At the r²SCAN level, MgZnSiAl₂ in I4mm, tetragonal (+3% uniaxial deformation along [110]) shows a cell parameter a of 4.058 angstrom, a cell length c of 10.80 angstrom, a volumetric mass density of 3.209 g/cm^3, an average nearest-neighbor distance of 2.541 angstrom, a shortest Mg nearest-neighbour distance of 2.979 angstrom and a first-shell Mg bond distance (max.) of 3.517 angstrom.
At the HSE level, zinc-blende CdS in F-43m (+1.5% shear strain between [110] and [001]) shows an average nearest-neighbor distance of 2.546 angstrom, a shortest Cd nearest-neighbour distance of 2.546 angstrom and a first-shell Cd bond distance (max.) of 2.552 angstrom.
At the rSCAN level, V₄Se₇S in P3m1, trigonal (spin polarization neglected) shows an electronic density of states near the Fermi level (within about 0.4 eV) of 0.644 states/eV per atom.
At the PET-MAD-S 1.6 (machine-learned potential) level, ZrNbAg₆ in Amm2, orthorhombic (remark: without LO-TO splitting) shows an ω_max(Γ) of 210 1/cm.